Calculated properties

At the r²SCAN+rVV10 level, OH on an initially clean (100) surface of MgO (coverage 0.71 per nm², intact) shows a shortest adsorbate–surface O–Mg distance of 2.21 Å and a largest-magnitude change in O-H bond length on adsorption (signed) of -0.009 Å.